First-principles data

When the band of the O-H stretch of weakly hydrogen-bonded OH bonded to Hf and Si (one mode per cell) at the reacting site after the step O-H* + O-Hf(OMe)3* → (O)2Hf(OMe)2* + MeOH (earlier: Hf(OMe)4 monomer binds at O-H and loses OMe as MeOH) on amorphous SiO2 with 4.1 OH per nm² (1.5 nm² cell) is calculated with DFT (PBEsol) (remark: one small patch, and a learned potential made the glass; the product may have lower forms), the d_avg of the bonds involved in the stretching mode is 0.980 Å.